First-principles data

Crystal; Space group; System; Theory; Remark; Result
Ru(dmpd)2 adsorbed on Ru(0001); -; dmpd: 2,4-dimethylpentadienyl; detailed balance with unit sticking on r2SCAN+rVV10//rev-vdW-DF2; the same calculation in rev-vdW-DF2 missed its lab check on binding energies; "log10 of the desorption rate constant in s⁻¹ (200 °C) -3.9; log10 of the desorption rate constant in s⁻¹ (300 °C) -0.2; log10 of the desorption rate constant in s⁻¹ (400 °C) 2.4"
pre-reactive complex for the protonolysis reaction W(OH)Br4 + H2O → W(OH)2Br3 + HBr in the gas phase; -; S = 1/2; r2SCAN-D4//ωB97X-D3(BJ); "not checked against measurements; strong spin-orbit coupling is left out"; enthalpy at 298 K relative to the separated reactants -62.8 kJ/mol
zinc-blende GaAs; F-43m; Rh on Ga's site, in its lowest form at each charge; r2SCAN; -; "relaxation volume (charge -1, Fermi level at the valence band top) -0.7 Å³; relaxation volume (charge -1, Fermi level at the conduction band bottom) -18.4 Å³; slope of the formation energy with tensile biaxial strain in the (001) plane (charge -1, Fermi level at the valence band top) 3 meV/%; slope of the formation energy with tensile strain under uniaxial stress along [110] (charge -1, Fermi level at the valence band top) 2 meV/%"
clean AlN(11-20) surface; -; neutral Ca atom on Al's site, lateral cell size 1.07 nm²; r2SCAN+rVV10; charges from the smooth valence density; Bader charge of the Ca atom (in the fifth atomic layer) 1.41 e